MACE-MPA-0 (machine-learned potential) gives Nb3CrN4 [C2/m] (remark: not the ground state) an incompressibility of 260 GPa.

MACE-MPA-0 (machine-learned potential) predicts that IrPtCuAl3 [P4mm] has an incompressibility of 185 GPa.